Computed values

calcium nickel phosphide (Ca₂Ni₃P₄) (P-4m2) by r2SCAN meta-GGA -> mean atoms-in-molecules (AIM) charge on Ca 1.38 e, mean atoms-in-molecules (AIM) charge on Ni 0.00 e, mean atoms-in-molecules (AIM) charge on P -0.69 e
double perovskite LiPr₂IrO₆ by r2SCAN meta-GGA -> shear modulus 53.9 GPa, Young's modulus (Y) 140 GPa, Poisson's ratio 0.30, ρ_calc 7.85 g/cm³, inverse volume compressibility 113 GPa, universal anisotropy index A^U 0.95
indium chromium fluoride (In₂CrF₈) (C2/m) by r2SCAN+U -> magnetic polarization J 0.32 T
Ba2LaRuO6 (R-3) by r2SCAN meta-GGA -> absolute value of eQV_zz/h at the lanthanum nucleus 18.4 MHz, highest ν_NQR(La) 3.93 MHz, EFG V_zz (Ru) 0.33 ×10²¹ V/m², EFG asymmetry parameter η at the Ru site 0.07, absolute value of eQV_zz/h at the ruthenium nucleus 3.62 MHz, highest ν_NQR(Ru) 1.08 MHz